First-principles data

Co(CH3N(CH3)CH2CHN(CH3)CH3)Cl2* on Co(0001)
functional: RPBE//rev-vdW-DF2
remark: the same calculation in rev-vdW-DF2 missed its lab check; some starts fell apart, so it may be short-lived
formation energy w.r.t. Co(s) + CH4(g) + NH3(g) + HCl(g) + H2(g): 7.81 eV

amorphous In-Ga-Zn-O (In:Ga:Zn = 5:1:3), O atom (bonded to 3 In; 3.43 Å from the defect) at an O vacancy holding two H (charge +2; as one H on metal and a hydroxyl; the missing O was bonded to 2 In, 1 Ga and 1 Zn; nearest metals In at 2.2 Å, Zn at 2.2 Å, In at 2.3 Å, Ga at 2.3 Å and In at 3.4 Å)
functional: LAK on r2SCAN geometries
remark: such values missed their lab check; a learned potential made the glass
C_Q (e²qQ/h) of ¹⁷O: 3.92 MHz

amorphous SiO2 with an areal OH density of 4.1 groups/nm², reaction O-H* + O-POCl2* → (O)2POCl* + HCl (later ligand exchange; following O-H* + POCl3 → O-POCl2* + HCl; the grafted P is bonded to one O of the surface), surface cell area 1.45 nm²
functional: r2SCAN+rVV10
remark: one patch of a glass that a learned potential made
ν_i(TS), lower bound: 73 cm^-1

(010) 180° DW in polar Pca21-phase Hf0.833La0.083Ta0.083O2, wall without reversal of the tetragonal pattern, polar layer facing polar layer, one random supercell of 216 sites
functional: LDA on r2SCAN+rVV10 geometries
remark: not checked against measurements
areal energy density of the domain wall: 335 mJ/m²

molecular N2 at an interstitial site in a-In-Ga-O (In:Ga atomic ratio 1:5)
functional: HSE06
remark: a learned potential made the glass; not checked against measurements; a lower hop is often missed; one hop doesn't show how mobile it is
standard deviation σ over sites neighbouring voids of the smallest energy barrier for N2 to reach another site in one jump in the 0 charge state: 0.78 eV

hydroxylated m-HfO2(-111) with terminal and bridging OH coverages of 2.3 and 2.3 nm⁻², C atom (in C6H15O3Ti; bonded to H, O and 2 C; one of 2 alike) of the adsorbed product of the step O-Ti(OiPr)3* + H2O → O-Ti(OH)(OiPr)2* + iPrOH (earlier: Ti(OiPr)4 binds at O-H and loses OiPr as iPrOH), adsorption density 0.76 nm⁻²
functional: r2SCAN+rVV10
remark: the product may have lower forms
d_C-H: 1.10 Å
d_C-O: 1.45 Å
d_min(C–C): 1.51 Å
d_max(C–C): 1.52 Å
height above the topmost non-hydrogen atom of the adsorbate-free surface: 1.4 Å

hydroxyl-terminated α-Al2O3(0001) at a bridging OH coverage of 15.3 nm⁻², Co atom (in C2CoO2; bonded to 2 C, and to 2 O of the surface) of the adsorbed product of the step O-H* + CoCp(CO)2 → O-Co(CO)2* + CpH, adsorption density 0.73 nm⁻²
functional: r2SCAN ΔSCF on r2SCAN+rVV10 geometries
remark: not checked against measurements; the product may have lower forms; less sure, as electrons probably drifted into a level that the hole pulls down; less sure for a transition metal in a compound
Co 2p3/2 chemical shift referenced to Co bonded to 7 C in gaseous cyclopentadienylcobalt dicarbonyl: -1.57 eV
final-state (screening) part of the Co 2p3/2 shift (relative to Co bonded to 7 C in gaseous CoCp(CO)2): -0.76 eV

amorphous In-Ga-Zn-O (In:Ga:Zn = 1:2:1), O atom (bonded to 1 In and 2 Ga; 3.07 Å from the defect) at interstitial H (charge -1; as H on metal; nearest metals Ga at 1.6 Å, Ga at 1.8 Å, Ga at 2.8 Å, In at 3.0 Å and Ga at 3.2 Å)
functional: LAK on r2SCAN geometries
remark: such values missed their lab check; a learned potential made the glass; usually not the lowest form at this charge
C_Q (e²qQ/h) of ¹⁷O: 3.67 MHz

AlH2I on Al/Cu-terminated η2-CuAl(001) (axis setting b < c < a)
functional: optB88-vdW//rev-vdW-DF2
remark: the same calculation in rev-vdW-DF2 missed its lab check
adsorption energy E_ads (negative = bound): -2.24 eV
formation energy, ΔE_form, using solid Al, HI gas and H2 gas as references: -2.48 eV

subsurface O interstitial in Ir(100), O in its lowest-energy position at 2.15–4.3 Å depth, 1.7 atoms nm⁻²
functional: RPBE on rescaled rev-vdW-DF2 geometries
remark: the same calculation in rev-vdW-DF2 missed its lab check on pure metals; the real surface reconstructs, unlike this one
absorption energy (μ_O = E(H2O) − E(H2), gas-phase references, exothermic negative): 4.92 eV
relative energy vs. surface O: 4.21 eV

amorphous Ta2O5 layer between (001)-oriented TiN electrodes, mean line of the regular Ta atoms 3 to 5.5 Å from the metal in the amorphous Ta2O5 in a stack
functional: PBEsol on r2SCAN geometries
remark: one small model of the interface
standard deviation of per-atom Ta 4f shifts in the initial-state approximation: 0.30 eV

non-crystalline In-Zn oxide of metal composition In:Zn = 1:2, In atom (bonded to 5 O; to 6 O without the defect; 3.16 Å from the defect) at interstitial H (charge -1; as a hydroxyl; nearest metals Zn at 2.5 Å, Zn at 2.6 Å, Zn at 2.7 Å, Zn at 2.8 Å and Zn at 2.9 Å)
functional: LAK on r2SCAN geometries
remark: such values missed their lab check, which had only other elements; a learned potential made the glass; it may ionize in a larger cell; metals trap two of the electrons, and in HSE06 such forms are almost never as stable as charge +1; includes a lasting rearrangement of the glass
¹¹⁵In C_Q: -200 MHz

gas-phase dissociative ionization e⁻ + SbH2(OSiMe3) → SbH2⁺ + OSiMe3 + 2 e⁻
functional: CCSD(T)//ωB97X-D3(BJ)
remark: not checked against measurements
thermochemical threshold at 0 K: 12.11 eV

MgO, potassium replacing magnesium (K_Mg), net charge -1 e
functional: PBEsol (partly with r2SCAN force constants) + T-matrix
remark: not checked against measurements; the defect's scattering is probably a little low; a charged defect's resonance can depend on the cell's size
ν_res, lowest resonant scattering frequency of phonons, sharp or broad, from phase shifts: 7.0 THz

AlN(0001) with F:Al(top) = 3:4, ligand transfer F* + BCl3 → Cl* + BFCl2, which hands Cl to a top Al atom (originally bonded to 3 N and 3 F), surface unit cell of 1.33 nm²
functional: rev-vdW-DF2//r2SCAN+rVV10
remark: r2SCAN+rVV10 missed its lab check on barriers; a higher saddle may lie on the way; a more strongly bound state lies off this path; the polar slab has an unscreened field
overall barrier including desorption (largest rise from any state to a later one): 1.41 eV

Be and Ti co-doped wurtzite AlN (16.7% and 16.7% of cation sites, respectively), stress-free, Al32Be8Ti8N48 SQS supercell, one configuration
functional: r²SCAN
remark: the same calculation in HSE06 missed its lab check
theoretical E_gap (counting any defect levels): 2.16 eV

non-crystalline Ga-Zn oxide of metal composition Ga:Zn = 1:1, Ga atom (bonded to 4 O at 1.83 to 1.87 Å) (the lower in coupling of 2 such), pristine structure from quench run 7
functional: HSE06 on r2SCAN geometries
remark: such values missed their lab check; a learned potential made the glass
⁷¹Ga quadrupolar coupling constant C_Q: 15.4 MHz

anatase TiO2 with 1 Bi for Ti and 1 interstitial H in 16 formula units, lowest arrangement found, stress-free, space group Pm
functional: PBEsol
remark: not checked against measurements
lowest zone-center optical phonon frequency of the 49-atom cell without LO-TO splitting: 55 cm^-1
max. optical phonon freq. at Γ (49-atom cell, no NAC): 3424 cm^-1

oxygen vacancy in amorphous mixed In–Y oxide, metal ratio In:Y = 5:1, averaged across sites, E_F at the CBM, relative to half the O2 energy
functional: r²SCAN
remark: a learned potential made the glass; not checked against measurements
E_f (q = +2): 2.80 eV

rutile SnO2 (P4_2/mnm, No. 136), chromium replacing tin (Cr_Sn), charge -1, spin 3/2, about D2h symmetry
functional: PBEsol on HSE06 geometries
remark: not a gapped ground state in this method
total spin population on the Cr atoms: 2.57 electrons
total spin population on the O atoms: 0.24 electrons
total spin population on the Sn atoms: 0.19 electrons

formation of AlH(CH2)(CH3) and HF from AlH(CH3)2 and a free F atom via gas-phase abstraction
functional: transition-state theory with Eckart tunneling on CCSD(T)//ωB97X-D3(BJ)
remark: this method's rates of abstraction were about tenfold off measurements; in ωB97M-V at 300 °C it's limited by collisions, so only an upper bound; overstated, as the saddle lies below the reactants; the pair may be trapped as a complex
log₁₀[k_∞(100 °C)/(cm³ molec⁻¹ s⁻¹)]: -9.2
log₁₀[k_∞(200 °C)/(cm³ molec⁻¹ s⁻¹)]: -9.2
log₁₀[k_∞(300 °C)/(cm³ molec⁻¹ s⁻¹)]: -9.1
log₁₀[k_∞(400 °C)/(cm³ molec⁻¹ s⁻¹)]: -9.1

Hf(MeCp)2Me(OMe) adsorbed on bare β-Mo2N(001), coverage 0.69 per nm², intact
functional: r2SCAN+rVV10
remark: partly dissociated, with a bond stretched by over 18%; the surface is metastable, as it has a lower form
largest Hf-O bond length change, adsorbed minus free molecule: 0.115 Å
largest change in C-C bond length on adsorption: 0.113 Å

rhombohedral LiNbO3 (R3c, No. 161), (10-11) cleavage, LiNbO3-type, stepped cleavage surface, 5.50 × 9.11 Å in-plane cell at an inter-axis angle of 94°
functional: HSE06 on r2SCAN geometries
remark: not checked against measurements; may depend on the slab's thickness; the slab may have begun to change phase, so it may depend on the thickness
Griffith work of fracture after relaxation (both fracture surfaces together, lowest-energy structure identified by r2SCAN): 1.841 J m-2

B2H6 on GaN(0001) with 75% of top Ga sites capped by OH and 25% by H2O, molecular adsorption, coverage 0.95 nm⁻²
functional: r2SCAN+rVV10
remark: the slab has an unscreened polarization field; the surface is metastable, as it has a lower form; at best metastable, as a reacted form is lower in r2SCAN+rVV10
q_ads (Bader, net): 0.00 e
adsorption-induced change in vacuum level, ΔE_vac: 0.02 eV